Calculated properties

amorphous oxide with a metal composition of In:Ga:Zn = 4:1:1, metal atom (of those within 4 Å) whose 1s level changes most at interstitial H (charge +1); LAK ΔSCF on r2SCAN geometries (remark: not checked against measurements; a learned potential made the glass; without the cell's charged background, about 0.2 eV higher per unit of positive charge; some sites aren't minima in HSE06; some sites include a lasting rearrangement of the glass); mean In 3d binding energy of the 10 sites bound to 5 O minus that of all In atoms in the defect-free film 0.29 eV; mean In 3d binding energy of the 12 sites bound to 6 O minus that of all In atoms in the defect-free film 0.19 eV
amorphous InZnO_x (In/Zn = 5/1), In atom (neighbours O at 2.13, 2.17, 2.20, 2.34 and 2.42 Å; H at 1.80 Å; nearest metal In at 3.23 Å; 1.8 Å from the defect) at an O vacancy holding two H (charge 0; as two H on metals; the missing O was bonded to 3 In; nearest metals In at 2.0 Å, In at 2.3 Å, In at 2.5 Å, Zn at 2.9 Å and In at 3.4 Å); r2SCAN ΔSCF (remark: not checked against measurements; a learned potential made the glass); In 3d binding energy relative to the average for indium in the defect-free film 0.07 eV
amorphous InGaO_x (In/Ga = 3/1), In atom (with a share of the trapped electrons; neighbours O at 2.11, 2.11, 2.26 and 2.42 Å; nearest metal Ga at 2.74 Å; 1.66 Å from the defect) at an O vacancy with one H 3.6 Å away (charge -1; as H on metal; the missing O was bonded to 3 In and 1 Ga; the metals nearest to the vacant site are Ga at 1.3 Å, In at 1.7 Å, In at 2.6 Å, In at 2.6 Å and In at 3.7 Å); r2SCAN ΔSCF (remark: not checked against measurements; a learned potential made the glass; metals trap two of the electrons, and in HSE06 such forms are almost never as stable as charge +1; without the cell's charged background, about 0.2 eV higher per unit of positive charge); In 3d binding energy relative to the average for indium in the defect-free film -0.63 eV
amorphous SiO<sub>2</sub> on an amorphous InGaZnO<sub>4</sub> substrate, In atom (bonded to 5 O at 2.04 to 2.37 Å; 2.9 Å from the defect's centre; 2.2 Å into the amorphous InGaZnO4 from the interface) at a Ga vacancy with added H (charge 0; 2.8 Å into the amorphous InGaZnO4 from the interface) in a stack; r2SCAN ΔSCF on HSE06 geometries (remark: atoms' shifts narrowly missed their lab check; one small model of the interface; includes a wider rearrangement of the stack); In 3d core-level shift relative to the same atom in the defect-free structure 0.72 eV
amorphous InGaO_x (In/Ga = 2/1), In atom (neighbours O at 2.05, 2.11, 2.18, 2.20, 2.26 and 2.58 Å; nearest metal Ga at 3.11 Å; 2.55 Å from the defect) at interstitial H (charge +1; as a hydroxyl; nearest metals In at 2.5 Å, In at 2.6 Å, Ga at 2.6 Å, In at 3.0 Å and In at 3.3 Å); LAK ΔSCF on r2SCAN geometries (remark: not checked against measurements; a learned potential made the glass; without the cell's charged background, about 0.2 eV higher per unit of positive charge); In 3d binding energy relative to the average for indium in the defect-free film 0.25 eV
amorphous InGaZnO<sub>4</sub>, In atom (with a share of the trapped electrons; neighbours O at 2.14, 2.18 and 2.33 Å; nearest metal Zn at 2.70 Å; 1.86 Å from the defect) at an O vacancy holding one H (charge -1; as H on metal; the missing O was bonded to 1 In, 1 Ga and 1 Zn; nearest metals Zn at 1.7 Å, In at 1.9 Å, Ga at 2.3 Å, Ga at 2.6 Å and Ga at 3.1 Å); r2SCAN ΔSCF (remark: not checked against measurements; a learned potential made the glass; it may ionize in a larger cell; metals trap two of the electrons, and in HSE06 such forms are almost never as stable as charge +1; without the cell's charged background, about 0.2 eV higher per unit of positive charge); In 3d binding energy relative to the average for indium in the defect-free film -0.79 eV
amorphous In-Zn oxide (In:Zn = 2:1), In atom (with a share of the trapped electrons; neighbours O at 2.20, 2.20, 2.25 and 2.30 Å; nearest metal Zn at 2.60 Å; 1.84 Å from the defect) at an O vacancy (charge 0; the missing O was bonded to 1 In and 2 Zn; nearest metals Zn at 1.7 Å, In at 1.8 Å, Zn at 2.4 Å, In at 3.5 Å and In at 3.5 Å); r2SCAN ΔSCF (remark: not checked against measurements; a learned potential made the glass; includes a lasting rearrangement of the glass); In 3d binding energy relative to the average for indium in the defect-free film -0.20 eV
CuAu-type In<sub>0.5</sub>Ga<sub>0.5</sub>As, Si<sub>Ga</sub>–V<sub>As</sub> center, In and Ga in alternate (001) planes (the real alloy is mostly random), charge 0, atom: In with 3 As at 2.69 to 2.76 Å and 1 In at 2.95 Å, 2.1 Å from the defect; HSE06 ΔSCF on r2SCAN geometries (remark: such values missed their lab check, which had only other elements; one k-point can split like atoms by about 0.3 eV); In 3d XPS chemical shift relative to the defect-free host -0.12 eV